Computed values

[r2SCAN+rVV10] unsupported (110) nanosheet comprising 8 cationic layers of m-HfO2 (P21/c), with 4 adsorbed H2O per face in a 38 Å² surface unit cell (remark: the same calculation in HSE06 missed its lab check; some molecules are loosely bound and turn easily; sensitive to the arrangement of H; the k-mesh can miss a band edge): ionisation energy I from bulk Ev (mean of top and bottom faces) = 6.69 eV